Simulation summary

C$_2$H$_2$(ads) on clean W(110), coverage 0.88 per nm², intact by vdW-DF2 => shortest bond from adsorbate C to surface W 2.21 Å